1. a-In-Sn-Zn-O (In:Sn:Zn = 1:1:1) containing an H_i defect, S5 (150-atom structural model): r²SCAN + transition-state theory (remark: a learned potential made the glass; not checked against measurements) isotope ratio of diffusion coefficients D_H/D_D at T = 100 °C 1.7, isotope ratio of diffusion coefficients D_H/D_D at T = 200 °C 1.6, isotope ratio of diffusion coefficients D_H/D_D at T = 300 °C 1.6, isotope ratio of diffusion coefficients D_H/D_D at T = 400 °C 1.5
2. a-In-Ga-Zn-O (In:Ga:Zn = 4:2:3) containing an H_i defect, S5 (168-atom structural model): r²SCAN + transition-state theory (remark: a learned potential made the glass; not checked against measurements) isotope ratio of diffusion coefficients D_H/D_D at T = 100 °C 3.5, isotope ratio of diffusion coefficients D_H/D_D at T = 200 °C 2.4, isotope ratio of diffusion coefficients D_H/D_D at T = 300 °C 1.9
3. H interstitial in amorphous SnO₂, S3 (156-atom structural model): r²SCAN + transition-state theory (remark: a learned potential made the glass; not checked against measurements) isotope ratio of diffusion coefficients D_H/D_D at T = 100 °C 1.9, isotope ratio of diffusion coefficients D_H/D_D at T = 200 °C 1.6, isotope ratio of diffusion coefficients D_H/D_D at T = 300 °C 1.5, isotope ratio of diffusion coefficients D_H/D_D at T = 400 °C 1.5
4. a-In-Ga-Zn-O (In:Ga:Zn = 1:3:6) containing an H_i defect, S2 (154-atom structural model): r²SCAN + transition-state theory (remark: a learned potential made the glass; not checked against measurements) isotope ratio of diffusion coefficients D_H/D_D at T = 100 °C 1.5